- Cs single atom on free-standing 1H-phase MoS$_{2}$ monolayer with one Re dopant occupying one Mo site, at the transition state for passing through: r2SCAN+rVV10 d$_{min}$(Cs–Mo) 2.88 Å, E$_{def}$ of the sheet 9.24 eV